{"compound": "Rb2LiRhBr6", "space_group": "Pnnm", "method": "HSE06 hybrid DFT", "theoretical energy gap [eV]": 2.95}
{"compound": "TiRuGe", "space_group": "P-62m", "method": "r2SCAN meta-GGA", "rigidity modulus [GPa]": 83, "modulus of elasticity in tension [GPa]": 218}
{"compound": "strontium orthovanadate", "space_group": "R-3m", "method": "r2SCANh", "formation energy per atom [eV atom⁻¹]": -3.13}
{"compound": "tantalum hemihydride", "space_group": "C2/m", "method": "r2SCAN meta-GGA", "volume [Å³/atom]": 12.7}
{"compound": "Cs2CuFeF6", "space_group": "Fm-3m", "method": "r2SCAN+U", "volume [Å³/atom]": 15.8}
{"compound": "CoRhCl6", "space_group": "R3", "method": "r2SCAN+U", "D_calc [g/cm3]": 3.38, "decomposition energy ΔEd (compound minus competing phases) [meV atom⁻¹]": 29, "DOS at the Fermi level [per eV per atom]": 0.79}
{"compound": "Cs6AuSbTe", "space_group": "P-6", "method": "r2SCAN+rVV10", "volume [Å³/atom]": 50.3}
{"compound": "LaGdMoO6", "space_group": "C222", "method": "r2SCAN meta-GGA", "magnetization M [μ_B/atom]": 0.00}
{"compound": "Mn5H2F8", "space_group": "Pmn21", "method": "r2SCAN+U", "current spin polarization along the optimal direction [%]": 0.0, "maximum altermagnetic spin splitting [eV]": 0.00, "average altermagnetic spin splitting [eV]": 0.000, "energy of the lowest non-altermagnetic order relative to the lowest altermagnetic order [meV per magnetic atom]": -3.1}
{"compound": "HfIr3B2", "space_group": "P6/mmm", "method": "r2SCAN meta-GGA", "D_calc [g/cm3]": 16.75, "decomposition energy ΔEd (compound minus competing phases) [meV atom⁻¹]": 134, "cohesive energy Ec [eV atom⁻¹]": 7.28, "DOS at the Fermi level [per eV per atom]": 0.36}
{"compound": "GdPt3", "space_group": "Pm-3m", "method": "r2SCAN meta-GGA", "formation energy per atom [eV atom⁻¹]": -1.00}
{"compound": "LiBeN", "space_group": "Pnma", "method": "r2SCAN meta-GGA", "formation energy per atom [eV atom⁻¹]": -0.96}